First-principles data

HSE06 hybrid DFT run on NiPt5GeSi2 (Amm2, #38), (0 1 0) face, 5.8 Å thick finished: calculated bandgap = 0.00 eV
HISS run on Y3Te2Se (I4/mmm), (110) surface, 8.9 Å film finished: calculated bandgap = 0.00 eV
DFT-LDA run on W8Ta (I4/mmm, #139) finished: calculated bandgap = 0.00 eV
HSE06 hybrid DFT run on Ga4N3P (R3m), (11-20) surface, 5.0 Å film finished: calculated bandgap = 1.67 eV
r2SCAN meta-GGA run on PtF3 (P321) finished: calculated bandgap = 0.00 eV
vdW-DF3-opt1 run on Zn3Cu2Ni (P4/mmm, #123), (1 1 0) face, 7.6 Å thick finished: calculated bandgap = 0.00 eV
HSE06 hybrid DFT run on ordered Ba0.5Sr0.25Ca0.25 (P4mm, #99), (1 1 0) face, 13.5 Å thick finished: calculated bandgap = 0.00 eV
r2SCAN meta-GGA run on PtLaO4 (P-1, #2) finished: calculated bandgap = 0.00 eV
HSE06 hybrid DFT run on Pt5Fe (P-62m, #189), (10-10) face, 16.5 Å thick finished: calculated bandgap = 0.00 eV
r2SCAN meta-GGA run on Rb3Tl3Cl2Br4 (Cm) finished: calculated bandgap = 3.54 eV
SOGGA run on Bi2Ba2S5 (C2/m, #12), (1 0 0) face, 11.8 Å thick finished: calculated bandgap = 1.31 eV
optB88-vdW run on RuPdSrGe2 (I-4m2, #119), (1 0 0) face, 4.2 Å thick finished: calculated bandgap = 0.00 eV
HSE06+D3(BJ) run on FeTaTe2 (P3m1, #156), sheet, 3-layer-thick film (remark: doubtful: the cells may be in different spin or electronic states, so their differences needn't come from the stated change) finished: calculated bandgap = 0.00 eV
PBEsol+DMFT run on Ti3Sn (Cmcm), (010) surface, 10.4 Å film finished: calculated bandgap = 0.00 eV
PBEsol+DMFT run on CaFePN (P4/nmm), (100) surface, 3.6 Å film finished: calculated bandgap = 0.00 eV
HSE06+D3(BJ) run on GaSe (C2/m, #12) finished: calculated bandgap = 2.16 eV [experimental value: GaSe (ε): band gap 2.0 eV (298 K, direct)]
DFT (PBEsol) run on Sc2NO (C2/c), (110) surface, 9.5 Å film finished: calculated bandgap = 0.00 eV
DFT (PBEsol) run on AlCa2F8, (100) film, approximately 13 Å thick, indexed in the ordered unit cell, with Ba on the outermost Ca sites finished: calculated bandgap = 0.00 eV
HSE06 hybrid DFT run on MnInF3 (Ama2, #40), (0 1 0) face, 13.5 Å thick (remark: not the ground state) finished: calculated bandgap = 3.44 eV
optB88-vdW run on InAgMgSe3 (Cm, #8), (0 1 0) face, 8.5 Å thick finished: calculated bandgap = 1.53 eV
HSE06 hybrid DFT run on AlGaTe3 (Cc, #9), (0 1 0) face, 6.3 Å thick finished: calculated bandgap = 1.37 eV
rMS-RPBEl run on Ga3IrLa (Fmm2, #42) finished: calculated bandgap = 0.00 eV
HSE06 hybrid DFT run on ordered Sn0.25Ge0.75 (Imm2, #44), (0 1 0) face, 13.7 Å thick hydrogen-passivated film (remark: doubtful) finished: calculated bandgap = 0.21 eV
r2SCAN+D3(BJ) run on ordered Hf0.5Ti0.5S2 (C2/m, #12) finished: calculated bandgap = 0.55 eV